Computed values

Compound  Space group  System  Functional  Remark  Result
TiIrCoSi  F-43m, #216  (110) facet, 6.3 Å thick film  HSE06 hybrid DFT  not the ground state  theoretical energy band gap 0.00 eV
La4AgZn2Al  R-3m  Ga substituting for Al, 1 in 4  r²SCAN+D3(BJ)-ATM+SOC  doubtful: it includes the strain energy of another functional's geometry  substitution energy -0.53 eV
FeCu<sub>4</sub>Se<sub>3</sub>S  Cm, #8  -  r2SCAN meta-GGA  -  magnetization M 0.44 μB/atom
KGaH<sub>2</sub>  Cmcm, #63  (001) facet, 13.5 Å thick film  r²SCAN+D3(BJ)-ATM+SOC  doubtful: it includes the strain energy of another functional's geometry  specific surface energy 0.69 J m⁻²
InAl<sub>2</sub>As<sub>3</sub>  Cc, #9  (010) facet, 12.3 Å thick film  GGA-PBEsol  -  electron affinity (EA) 4.19 eV
Zr<sub>2</sub>Ti<sub>3</sub>NbN<sub>6</sub>  P3m1, #156  neutral niobium antisite on the titanium site (Nb<sub>Ti</sub>) (site 3 of 3), cell size N<sub>atoms</sub> = 48  r2SCAN meta-GGA  doubtful: the cells may differ in a second way, such as a distortion that only some of them made, so their differences needn't come from the stated change  mean density of states in a window of roughly ±0.4 eV centred on E<sub>F</sub> 0.375 states/eV per atom
Sr2ZnGa3Al4  P-4m2  Au substituting for Ga (4-fold site), 1 in 12  optB88-vdW  doubtful: it includes the strain energy of another functional's geometry  substitution energy -0.74 eV
La<sub>3</sub>Ga<sub>2</sub>Ge<sub>4</sub>  -  thin (001)-oriented layer, roughly 8 angstroms thick, using the ordered phase's crystallographic axes, outermost gallium atoms replaced by indium  GAM  -  mean density of states in a window of roughly ±0.2 eV centred on E<sub>F</sub> 0.534 states/eV per atom
Sr<sub>4</sub>HfO<sub>6</sub>  R-3c, #167  -  HISS  -  theoretical maximum bandgap in the neighbourhood of the Fermi energy 6.182 eV; theoretical energy gap between occupied and unoccupied states 6.182 eV
WMoRu<sub>3</sub>Co<sub>3</sub>  P-6m2, #187  rhodium-for-ruthenium substitution (Rh<sub>Ru</sub>), sublattice concentration 1/9  r2SCAN meta-GGA  -  a-axis length 5.306 Å; unit-cell parameter c 4.181 Å; average bond length at the dopant site (12 nearest neighbors) 2.630 Å; lattice volume change on a per-atom basis -0.019 %
Ir3Cu2  R-3m  (0001) surface, 10.7 Å film  r2SCAN meta-GGA  -  theoretical energy band gap 0.00 eV
TlCdF2Cl  P4mm  -  r²SCAN+rVV10  -  a-axis length 4.413 Å; unit-cell parameter c 5.308 Å